the gas-phase abstraction AlCl3 + H → AlCl2 + HCl by ωB97X-D3(BJ) => Hirshfeld partial charge on the Al atom of the first product 0.41 e, new H–Cl bond length in the second product 1.28 Å, Mayer bond order between the newly bonded H and Cl atoms in the second product 0.99
wurtzite GaN, hydrogen interstitial defect complexed with an indium atom occupying a gallium lattice site, charge -1, Cs symmetry, local vibrational mode: the 3rd highest of 3 by DFT (r2SCAN) => harmonic frequency 1202 1/cm, vibrational wavenumber in the harmonic approximation using a cell with 72 sites and a single k point 1205 1/cm, harmonic wavenumber with deuterium substituted for the hydrogen atom of the defect 889 1/cm
elementary step SiH2* + * → SiH* + H* on Rh(111) by harmonic transition-state theory on rev-vdW-DF2 (remark: this method missed its lab check on barriers; a bond is so stretched that an adsorbate may be little more than its pieces; further bonds break past the saddle) => log10(k1/s⁻¹), forward step, T = 200 °C 12.9, log10(k1/s⁻¹), forward step, T = 300 °C 12.9, log10(k1/s⁻¹), forward step, T = 400 °C 12.9
chlorine-passivated Si(100)-2×1 surface with one chlorine atom on each dimer atom, etch step (*Si)2(*SiCl)SiCl + HF(g) → (*Si)2SiClF + *SiHCl (HF breaking the Si-Si dimer bond), simulation cell of 1.18 nm² by HSE06-D3(BJ)//r²SCAN+rVV10 with a ωB97M-V cluster correction (remark: not checked against measurements) => adsorption energy E_ads before reaction (negative = exothermic) -0.13 eV, E_rxn (product minus isolated reactants) -0.63 eV
the reaction CH3C(CH)NCCHN* → CH3C(C)NCCHN* + H* on Al/Co-terminated CoAl(110) by RPBE//rev-vdW-DF2 => Ea from the adsorbed reactant 0.20 eV
interstitial O in non-crystalline InGaZnO4, at a site where it rests at charge 0 as a peroxide ion, with O bonded to Ga at 1.88 Å, Zn at 1.98 Å, and O bonded to Zn at 2.02 Å, In at 2.45 Å, Fermi level at the conduction band minimum, against ½O2 by DFT (r2SCAN) (remark: a learned potential made the glass; not checked against measurements, and a related check on crystals missed; a single hole may be bound too weakly; one site in one model; includes a lasting rearrangement of the glass) => energy of formation for charge state -1 -0.06 eV
F2 adsorbed on hydroxylated hexagonal La2O3(0001) with 10.0 OH per nm², coverage 0.83 per nm², reacted: split into 2 × F (on La), 1 F-F bond opened by r²SCAN+rVV10 (remark: one of several forms of this termination; the surface is metastable, as it has a lower form) => shortest bond from adsorbate F to surface La 2.36 Å, shortest donor-H-to-acceptor distance in O-H···F hydrogen bonds from the surface 1.82 Å
3C-SiC [F-43m], Mo on Si's site, neutral, 2 unpaired electrons, 1e20 defects/cm³, 300 K, relaxation-time approximation by r²SCAN + T-matrix and Boltzmann transport (remark: this method missed its lab check; leaves out scattering by the defect's spin or reorientation; may not be converged in the phonon mesh) => frequency up to which the spectral thermal conductivity integrates to 50% of κ_lat 2.3 THz, phonon mean free path at 50% cumulative thermal conductivity 1300 nm
Si–Si bond cleavage in the silicon cluster model SiH3-SiH3 by NH3 in water, with 3 extra water molecules treated explicitly, 1 mol L⁻¹ etchant, direct pathway involving no adduct by PBE0-D3(BJ)/SMD//B3LYP-D4 (remark: this method missed its lab check) => relative Gibbs energy of the pre-reactive complex (25 °C, separated reactants as zero) 28.2 kJ/mol, relative free energy of the post-cleavage intermediate carrying a new group on its center (25 °C, sum of isolated reactants set to zero) 130.7 kJ/mol, Gibbs free energy of TS2 (2 H transfers) relative to the separated reactants at 25 °C 138.7 kJ/mol, product-complex free energy at 25 °C, referenced to the free reactants -21.1 kJ/mol
complexation equilibrium Au(H2O)2⁺ + C3H4N2 = Au(C3H4N2)(H2O)⁺ + H2O in aqueous medium, ligand, in any protonation state: imidazole by ωB97M-V/SMD//B3LYP-D4 with no outer waters (remark: this method missed its lab check; the method's mean absolute error on like measurements is 8.1 log units) => log K for binding at 25 °C 13.2, ΔG°_rxn(25 °C) -75.1 kJ/mol
gas-phase reaction Ir(Me-amd)(cod) → Ir(Me-amd) + cod, Me-amd: N,N'-dimethylacetamidinato, cod: 1,5-cyclooctadiene by ωB97M-V//PBE0-D3(BJ) (remark: not checked against measurements) => bond dissociation enthalpy at 298 K 466.3 kJ/mol, reaction Gibbs free energy at 298 K and 1 bar 402 kJ/mol, reaction Gibbs free energy at 500 K and 1 bar 357 kJ/mol, reaction Gibbs free energy at 700 K and 1 bar 312 kJ/mol
a free-standing (100) film of 8 cation layers cut from polar orthorhombic (Pca21) ZrO2, polar axis c, in-plane lattice relaxed, with areas as cut, bare by PBEsol on r²SCAN+rVV10 geometries (remark: not checked against measurements; the film left that phase as it relaxed, and what it became depends on the search) => surface excess energy per unit area relative to the parent crystal, averaged over both sides 1.105 J/m2, relative energy with the bulk monoclinic (P21/c) phase set to zero 274.2 meV per cation, abs. face-to-face vacuum-level offset 0.00 eV
Rh(C2H5)(PF3)2* fragmentation step giving Rh(PF3)2* + C2H5* on a RhAl(110) slab with an Al/Rh mixed termination by r²SCAN+rVV10//rev-vdW-DF2 (remark: this method puts whole depositions too far uphill) => reaction energy with each species adsorbed separately -0.37 eV
tetragonal MgF2, sulfur atom occupying a fluorine lattice site, μi = μi(pure element) for every species by rev-vdW-DF2 with HSE06 band edges (remark: not checked against measurements) => defect formation energy with EF halfway between the VBM and CBM 7.40 eV, most stable charge state with the Fermi level at midgap 0.00 e
β-Si3N4(0001) (F: 6.0 nm⁻², NH: 6.0 nm⁻²), etch step (*N)2SiF2 + HF(g) → (*N)SiF3 + *NH (HF breaking the Si-N back bond; once the site has reacted with 1 HF; the site also has a dative bond to *NH2), simulation cell of 1.50 nm² by transition-state theory on HSE06-D3(BJ)//r²SCAN+rVV10 with a CCSD(T) cluster correction (remark: r2SCAN+rVV10 missed its lab check on barriers; a lower adsorbed state, with the proton already passed, may exist) => log₁₀ of the surface reaction rate constant k (s⁻¹) from the adsorbed state at 25 °C -5.8, log₁₀ of the surface reaction rate constant k (s⁻¹) from the adsorbed state at 250 °C 1.8
amorphous In-Ga-Zn-O (In:Ga:Zn = 5:1:6), O atom (neighbours Zn at 1.91 Å (which has 4 O), Zn at 1.91 Å (4 O), In at 2.04 Å (5 O)), pristine, quenched model 3, 1 eV broadening, energies calibrated against the measured ZnO peak by r²SCAN with a full core hole (remark: not checked against measurements; a learned potential made the glass) => O K-edge XANES peak height (absolute cross section, peak 1 of 2) 1.04 Mb, σ_peak (O K-edge, 2nd of 2 peaks) 0.45 Mb
Ge(NMe2)4 adsorbed on bare Cu(111), molecular adsorption, coverage 1.14 nm⁻² by rev-vdW-DF2 => shortest bond from adsorbate N to surface Cu 2.37 Å
alpha-Ga2O3 [R-3c], titanium atom occupying a gallium lattice site by DD-RSH-CAM (remark: less sure for a partly filled d or f shell; the host's gap may be too wide; this method missed its lab check) => (1+/0) defect level above the top of the valence band 4.52 eV, (1+/0) defect level below the bottom of the conduction band 1.38 eV
SiCl2I(ads) → SiClI(ads) + Cl(ads) on Si-terminated IrSi(011) (axes b < a < c) by harmonic transition-state theory on optB88-vdW//rev-vdW-DF2 (remark: the same calculation in rev-vdW-DF2 missed its lab check on barriers) => log10(k1/s⁻¹), forward step, T = 200 °C 11.4, log10(k1/s⁻¹), forward step, T = 300 °C 11.6, log10(k1/s⁻¹), forward step, T = 400 °C 11.8, log10 of the site-normalized backward rate constant in s⁻¹ at unit coverages, 300 °C 5.6
chlorinated monoclinic HfO2(-111), with 2.3 terminal Cl and 6.9 bridging Cl per nm², one impact of a neutral 25 eV Ar atom, incident along the normal, aimed at a point 0.1 Å from the highest Hf atom, on a line that passes 0.10 Å from Hf at the top and 1.27 Å from O 1.5 Å below the top, slab at 0 K, at the moment of the greatest force on the projectile by RPBE on r²SCAN geometries (remark: not checked against measurements; one trajectory, not a mean) => system potential energy measured from that of the unperturbed target and the free projectile 19.26 eV
gas-phase dissociative ionization e⁻ + Ir(MeCp)(CO)2 → Ir(MeCp)(CO)⁺ + CO + 2 e⁻ by r²SCAN-D4//ωB97X-D3(BJ) (remark: not checked against measurements) => thermochemical onset at 0 K 9.96 eV
cyclo-CCHCHCHCH adsorbed on the Al/Ir-terminated IrAl(110) surface by rev-vdW-DF2 => adsorbate net charge from Bader charge analysis -0.69 e, Δφ on adsorption at 1.02 nm² per adsorbate -0.35 eV, maximum harmonic vibrational wavenumber of the adsorbate 3131 1/cm
Si4O5N2 in non-crystalline form, reaction Si-N + NH3 → Si-NH2 + H-N of one molecule with one Si-N bond, product, from one representative scissile bond (1.71 Å) with the attacked Si centre bound to 4 N and the leaving-group N bound to 3 Si at 113° and 129° to the scissile bond by r²SCAN+rVV10 (remark: a learned potential made the glass; other bonds change too; the attacked bond doesn't fully break) => interatomic distance from the attacked Si center to the leaving-group N 1.82 Å, Si–N distance (attacked atom to the molecule's N) 2.04 Å, internuclear distance r from the transferred H to the N of the attacking molecule 1.95 Å, d(N_leaving–H_transferred) 1.03 Å
SiO2(101) in the α-cristobalite phase functionalized with Si-H groups at 4.9 nm⁻², reaction Si-H* + aniline → Si-NHPh* + H2, at a gas pressure of 10 Pa, in a 1.63 nm² simulation cell by transition-state theory on ωB97M-V//r²SCAN+rVV10 (remark: not checked against measurements) => common logarithm of k_des in s⁻¹ for the volatile product at 250 °C 12.0